Computed values

O vacancy with 2 added H atoms near the monoclinic HfO2(001)/amorphous SiO2 interface (z = 1.5 Å into m-HfO2, with z = 0 at interface 1) was studied in TASK (remark: one site in one model; the same calculation in HSE06 missed its lab check), where its CTL (+2/0) relative to the m-HfO2 VBM equals 3.25 eV, its CTL (0/-1) relative to the m-HfO2 VBM equals 4.80 eV and its CTL (-1/-2) relative to the m-HfO2 VBM equals 5.20 eV.